Calculated properties

At the r2SCAN meta-GGA level, an isolated 1.19 nm thick (111) slab of Au (gold) (Fm-3m) (5 atomic layers, with 6.8 H atoms/nm² adsorbed in an ordered layer on the top face, 300 K, current along [10-1], by projection on atomic spheres) (remark: the adsorbed layer is unstable against desorbing as molecules) shows a fraction of the ballistic conductance carried by the adsorbed H atoms of 1.0 %, a proportion of the total ballistic conductance G<sub>bal</sub> in atomic plane 1, counting from the top of 18.7 %, a proportion of the total ballistic conductance G<sub>bal</sub> in atomic plane 2, counting from the top of 19.4 %, a proportion of the total ballistic conductance G<sub>bal</sub> in atomic plane 3, counting from the top of 19.8 %, a proportion of the total ballistic conductance G<sub>bal</sub> in atomic plane 4, counting from the top of 19.7 % and a proportion of the total ballistic conductance G<sub>bal</sub> in atomic plane 5, counting from the top of 21.5 %.
According to r2SCAN meta-GGA, a free-standing 1.47 nm diameter [100] nanowire of OsAl (Pm-3m) (38 atoms per repeat, as Al19Os19, 300 K, current along the wire, by projection on atomic spheres) (remark: magnetic here, unlike the bulk, perhaps spuriously; functionals differ widely on its moments) has a relative contribution of under-coordinated atoms to the ballistic conductance of 59.0 %.
According to r2SCAN meta-GGA, an isolated 1.09 nm thick (001) slab of HfSi<sub>2</sub> (hafnium disilicide) (Cmcm) (6 atomic layers, 300 K, current along [100], by projection on atomic spheres) has a fraction of the ballistic conductance carried by layer 1 from the top (Hf/Si) of 19.1 %, a fraction of the ballistic conductance carried by layer 2 from the top (Hf/Si) of 14.9 % and a fraction of the ballistic conductance carried by layer 3 from the top (Hf/Si) of 16.0 %.
At the r2SCAN meta-GGA level, an isolated 1.19 nm thick (111) slab of Ag (metallic silver) (Fm-3m) (5 atomic layers, with 6.9 Cl atoms/nm² adsorbed in an ordered layer on the top face, 300 K, current along [10-1], by projection on atomic spheres) (remark: the adsorbed atoms are so close that they probably repel and overlap) shows a fraction of the ballistic conductance carried by the adsorbed Cl atoms of 9.1 %, a proportion of the total ballistic conductance G<sub>bal</sub> in atomic plane 1, counting from the top of 14.1 %, a proportion of the total ballistic conductance G<sub>bal</sub> in atomic plane 2, counting from the top of 18.6 %, a proportion of the total ballistic conductance G<sub>bal</sub> in atomic plane 3, counting from the top of 19.9 %, a proportion of the total ballistic conductance G<sub>bal</sub> in atomic plane 4, counting from the top of 19.4 % and a proportion of the total ballistic conductance G<sub>bal</sub> in atomic plane 5, counting from the top of 18.9 %.
At the r2SCAN meta-GGA level, an isolated 5.05 nm thick (110) slab of RhAl (rhodium aluminide) (Pm-3m) (24 atomic layers, 300 K, current along [001], by projection on atomic spheres) shows a fraction of the ballistic conductance carried by layer 7 from the top (Al/Rh) of 3.8 %, a fraction of the ballistic conductance carried by layer 8 from the top (Al/Rh) of 4.0 %, a fraction of the ballistic conductance carried by layer 9 from the top (Al/Rh) of 3.8 %, a fraction of the ballistic conductance carried by layer 10 from the top (Al/Rh) of 3.9 %, a fraction of the ballistic conductance carried by layer 11 from the top (Al/Rh) of 3.9 % and a fraction of the ballistic conductance carried by layer 12 from the top (Al/Rh) of 3.9 %.
According to r2SCAN meta-GGA, a freestanding [110]-oriented nanowire, 1.54 nm in diameter, of Nb (columbium) (Im-3m) (48 atoms per repeat, 300 K, current along the wire, by projection on atomic spheres) (remark: magnetic here, unlike the bulk, perhaps spuriously; functionals differ widely on its moments; its moments gain little, and may vanish with more k-points) has a relative contribution of under-coordinated atoms to the ballistic conductance of 59.0 %.
At the r2SCAN meta-GGA level, an isolated 1.91 nm thick (111) slab of TaN (tantalum(III) nitride) (Fm-3m) (15 atomic layers, both faces Ta-terminated, 300 K, current along [10-1], by projection on atomic spheres) shows a fraction of the ballistic conductance carried by layer 7 from the top (Ta) of 11.2 % and a fraction of the ballistic conductance carried by layer 8 from the top (N) of 1.9 %.
At the r2SCAN meta-GGA level, an isolated 1.78 nm thick (111) slab of OsSi (osmium monosilicide) (Pm-3m) (21 atomic layers, both faces Si-terminated, 300 K, current along [10-1], by projection on atomic spheres) shows a fraction of the ballistic conductance carried by layer 7 from the top (Si) of 2.2 %, a fraction of the ballistic conductance carried by layer 8 from the top (Os) of 6.2 %, a fraction of the ballistic conductance carried by layer 9 from the top (Si) of 2.0 %, a fraction of the ballistic conductance carried by layer 10 from the top (Os) of 6.5 % and a fraction of the ballistic conductance carried by layer 11 from the top (Si) of 1.9 %.